Calculations on Al3AsP2O12 (C2) with GGA-PBEsol yield an energy of mixing from AlAsO4 and AlPO4 in the P3121 structure of 0.954 meV/atom.